Calculated properties

At the hybrid DFT (HSE06) level, the tin–carbon complex (SnGe–CSi) in zinc blende Si0.5Ge0.5 in F-43m (modeled as an ordered alloy) (remark: C_Si–Sn_Ge(0) can rearrange into a lower defect; C_Si(0) can rearrange into a lower defect; Sn_Ge(0) can rearrange into a lower defect) shows a pairing energy ((C(Si)–Sn(Ge))^0 formed from C(Si)^0 + Sn(Ge)^0, positive = bound) of 0.35 eV.

According to DFT (r2SCAN), Mg on Zr's site next to Ta on Zr's site in monoclinic ZrO2 in P21/c has a pairing energy ((Mg(Zr)–Ta(Zr))^- formed from Mg(Zr)^2- + Ta(Zr)^+, positive = bound) of 0.50 eV and a pairing energy ((Mg(Zr)–Ta(Zr))^2- formed from Mg(Zr)^2- + Ta(Zr)^0, positive = bound) of 0.13 eV.

At the DFT (r2SCAN) level, the lithium–carbon complex (Li(i)–C(O)) in β-gallium oxide (remark: the host may rearrange around C_O–Li_i(+4)) shows a pairing energy ((C(O)–Li(i))^4+ formed from C(O)^3+ + Li(i)^+, positive = bound) of -0.87 eV.

According to hybrid DFT (HSE06), an oxygen–hafnium divacancy (VO–VHf) in monoclinic hafnium oxide (remark: the host may rearrange around v_Hf–v_O(+1); the host may rearrange around v_Hf(-1)) has a pairing energy ((V(Hf)–V(O))^+ formed from V(Hf)^- + V(O)^2+, positive = bound) of 1.95 eV.